clean (001) face of TiSi2 in the C54 structure, surface Ti atom (bonded to 8 Si, and to Cl of the adsorbate; 0.1 Å above the adsorbate-free surface's top heavy atom; one of 2 alike) beside reacted SiH2Cl2 (split into SiH2 (on Si and Ti) and 2 × Cl (on Ti)), 0.64 nm⁻² coverage / RPBE ΔSCF on r2SCAN+rVV10 geometries (remark: its lab check passed, but had no case like this; the thin slab distorts; the surface is metastable, as it has a lower form; other products may be lower) / Ti 2p3/2 BE shift from the substrate signal 0.82 eV
bare (100) face of TiN, surface Ti atom (bonded to 5 N, and to Sn of the adsorbate; 0.1 Å below the adsorbate-free surface's top heavy atom) beside reacted Sn(NMe2)4 (split into C6H18N3Sn (on Ti) and C2H6N (on Ti)), 0.86 nm⁻² coverage / PBEsol ΔSCF on r2SCAN+rVV10 geometries (remark: its lab check passed, but had no case like this; other products may be lower) / Ti 2p3/2 BE shift from the substrate signal -0.07 eV